crystal; space group; functional; shear modulus [GPa]; Young's modulus [GPa]; observed
cobalt copper aluminum germanide (Co21Cu6Al25Ge2); No. 166; r²SCAN; 99; 247; -
Be(NO3)2; No. 122; r²SCAN+rVV10; 4; 10; -
Ba3PbZrS6; R-3c; r²SCAN; 28; 72; -
La2MgSiN4; No. 11; r²SCAN+rVV10; 45; 122; -
Ta14HgGa3SnC10; P3m1; r²SCAN; 127; 320; -
sodium strontium palladium silicide (NaSrPd6Si); No. 216; r²SCAN; 21; 59; -
yttrium boride (YB4); No. 127; r²SCAN; 149; 352; Young's modulus = 350 GPa
Hf2ZrO6; Pca21; r²SCAN; 114; 292; -
intermetallic V3OsBe8; No. 156; r²SCAN; 172; 398; -
hafnium niobium carbide (HfNb3C3); No. 221; r²SCAN; 106; 280; -
niobium tungsten boride (Nb2WB2); No. 127; GGA-PBEsol; 205; 499; -
GdSnI8O23Cl; No. 1; r²SCAN+rVV10; 17; 44; -
ZrTaBe2Si2; P-3m1; r²SCAN; 127; 304; -
Sc37Si30S7; Immm; r²SCAN; 71; 174; -
Cs3K3Ba4Ta2O12; Cm; r²SCAN+rVV10; 20; 54; -
titanium gold carbide (Ti2AuC); No. 129; r²SCAN; 82; 213; -
intermetallic Y3Ni13Ru2; No. 65; r²SCAN; 72; 187; -
intermetallic NiPt2Sn6; No. 139; r²SCAN; 31; 84; -
intermetallic Fe2Co9Ru; No. 164; r²SCAN; 73; 196; -
cesium mercury tin selenide (Cs2HgSnSe4); No. 132; r²SCAN+rVV10; 16; 42; -
potassium lanthanum vanadium oxide (KLaVO4); No. 129; r²SCAN; 45; 117; -
iron platinum silicide (FePtSi); No. 62; r²SCAN; 59; 157; -
intermetallic RhZnAl2; No. 139; r²SCAN; 51.9; 140; -
silver rhodium telluride (AgRh2Te4); No. 12; r²SCAN+rVV10; 20; 54; -
Sc6Mg2B8F; No. 156; r²SCAN; 76; 186; -
zirconium tantalum carbide (ZrTa2C2); No. 71; r²SCAN; 143; 352; -
Be2PoTe; No. 115; r²SCAN; 38; 93; -
Ti2ON; No. 194; r²SCAN; 142; 360; -
Cs2HfI4Cl2; No. 12; r²SCAN+rVV10; 7; 17; -
potassium tantalum molybdenum telluride (K2TaMo5Te6); No. 6; r²SCAN; 17; 43; -
calcium bismuth oxide (CaBi2O6); No. 136; r²SCAN; 58; 150; -
NiPd3GeSb3; Pm; r²SCAN; 36; 98; -